Computed values

We ran PET-OMat-S+D3(BJ) (machine-learned potential) on rhombohedral Sr2CaGa3Ge3H3 (R3, rhombohedral) and found that its formation energy from the elements is -0.52 eV atom⁻¹.